Q: What does SevenNet-0 (machine-learned potential) give for the Hf-Ti-Ta-Pd compound HfTiTaPd (space group P4mm) (remark: doubtful: it relaxed to a cell whose proportions differ from the given one's by over 8%)?
A: The enthalpy of formation is -0.36 eV per atom.

Q: What does r2SCAN meta-GGA give for the Cu-Au-Sn compound Cu2AuSn2 (space group P3m1)?
A: The enthalpy of formation is 0.06 eV per atom.

Task: estimate the r2SCAN meta-GGA result for Mg4GeTe3S2 (space group Cm).
Answer: enthalpy of formation -0.96 eV per atom

Q: What does DFT (PBEsol) give for MgTlAsCl6 (space group P312)?
A: The enthalpy of formation is -1.18 eV per atom.

Q: What does BLYP give for La4In2O (lanthanum indium oxide) (space group I4/mmm)?
A: The enthalpy of formation is -1.14 eV per atom.

Task: estimate the r2SCAN+SOC result for V3TiC2Ge2 (space group P3m1).
Answer: enthalpy of formation -0.65 eV per atom

Q: What does DFT (PBEsol) give for CaMnSe2O8 (space group C2/m)?
A: The enthalpy of formation is -1.33 eV per atom.

Q: What does DFT (PBEsol) give for the Ta-V-Ti-Ga compound TaVTi4Ga2 (space group I4/mmm)?
A: The enthalpy of formation is -0.26 eV per atom.

Task: estimate the HSE06 hybrid DFT result for SrMgIn4Pd2 (space group Immm).
Answer: enthalpy of formation -0.63 eV per atom

Task: estimate the HSE06 hybrid DFT result for PdAu (space group P-3m1).
Answer: enthalpy of formation -0.03 eV per atom

Task: estimate the r2SCAN meta-GGA result for In5N4As (space group I-4m2).
Answer: enthalpy of formation -0.03 eV per atom

Q: What does PBEsol+D3(BJ) give for Sr5MgSe6 (space group C2/m) (remark: doubtful: it includes the strain energy of another functional's geometry)?
A: The enthalpy of formation is -1.92 eV per atom.

Task: estimate the RPA@r2SCAN result for sodium digermanate (space group C2/m).
Answer: enthalpy of formation -1.82 eV per atom

Task: estimate the r2SCAN meta-GGA result for CdMg5S5Se (space group P3m1).
Answer: enthalpy of formation -1.49 eV per atom

Task: estimate the DFT (PBEsol) result for CdHgZn2Te3Se (space group Cm).
Answer: enthalpy of formation -0.36 eV per atom

Q: What does r2SCAN+rVV10 give for Ga4PAs2Sb (space group Pmm2) (remark: doubtful: it includes the strain energy of another functional's geometry)?
A: The enthalpy of formation is -0.36 eV per atom.